Compound, System, Method, Remark, Result
amorphous In-Ga oxide (In:Ga = 1:2), "Ga atom (bonded to 4 O at 1.80 to 1.87 Å) (the higher in coupling of 2 such), defect-free, quenched sample 8", r2SCAN, such values missed their lab check; a learned potential made the glass, ⁷¹Ga quadrupolar coupling constant C_Q 15.4 MHz; EFG asymmetry parameter η 0.50
a-InGaZnO (In:Ga:Zn = 1:4:1), "Ga atom (bonded to 5 O at 1.84 to 2.12 Å), no defects, quench #6", HSE06 on r2SCAN geometries, "such values missed their lab check; a learned potential made the glass; the sign means little, as η is near 1", ⁷¹Ga quadrupolar coupling constant C_Q 16.6 MHz
amorphous Ga2O3, "Ga atom (neighbours O at 1.89, 1.92, 1.93 and 2.17 Å; H at 1.59 Å; nearest metal Ga at 2.93 Å; 1.59 Å from the defect) at an O vacancy holding one H (charge -1; as H on metal; the missing O was bonded to 3 Ga; nearest metals Ga at 1.4 Å, Ga at 1.5 Å, Ga at 2.6 Å, Ga at 2.8 Å and Ga at 3.4 Å)", HSE06 on r2SCAN geometries, such values missed their lab check; a learned potential made the glass; the structure isn't a minimum in HSE06; metals trap two of the electrons, ⁷¹Ga quadrupolar coupling constant C_Q 40.1 MHz; EFG asymmetry parameter η 0.80
amorphous gallium zinc oxide with an atomic Ga:Zn ratio of 2:1, "Ga atom (neighbours O at 1.86, 1.90, 1.95 and 2.27 Å; H at 1.55 Å; nearest metal Ga at 2.86 Å; 1.55 Å from the defect) at an O vacancy holding one H (charge +1; as H on metal; the missing O was bonded to 2 Ga and 1 Zn; nearest metals Ga at 1.7 Å, Zn at 3.0 Å, Ga at 3.0 Å, Ga at 3.2 Å and Ga at 3.5 Å)", HSE06 on r2SCAN geometries, such values missed their lab check; a learned potential made the glass; includes a lasting rearrangement of the glass, ⁷¹Ga quadrupolar coupling constant C_Q -29.3 MHz; EFG asymmetry parameter η 0.22